Computed values

Formula  Case  Functional  Remark  Result
gas-phase reaction SiMe3(CF3) → SiMe2(CF3) + Me  -  ωB97M-V//PBE0-D3(BJ)  -  bond dissociation energy at 298 K (as an enthalpy) 401.5 kJ/mol; reaction free energy at 298 K and 1 bar 350 kJ/mol; reaction free energy at 500 K and 1 bar 314 kJ/mol; reaction free energy at 700 K and 1 bar 279 kJ/mol
gas-phase reaction Pd(PF3)4 → Pd(PF3)3 + PF3  -  ωB97M-V//PBE0-D3(BJ)  not checked against measurements  bond dissociation energy at 298 K (as an enthalpy) 78.8 kJ/mol; reaction free energy at 298 K and 1 bar 15 kJ/mol; reaction free energy at 500 K and 1 bar -30 kJ/mol; reaction free energy at 700 K and 1 bar -75 kJ/mol
gas-phase reaction Mo(iPr-amd)3 → Mo(iPr-amd)2 + iPr-amd  iPr-amd: N,N'-diisopropylacetamidinato  PBE0-D3(BJ)  not checked against measurements  bond dissociation energy at 298 K (as an enthalpy) 359.6 kJ/mol; reaction entropy change at 298 K, 1 bar 249 J/(mol K)
gas-phase reaction TaCl4(OAc) → TaCl4 + OAc  -  ωB97M(2)//PBE0-D3(BJ)  not checked against measurements  bond dissociation energy at 298 K (as an enthalpy) 424.6 kJ/mol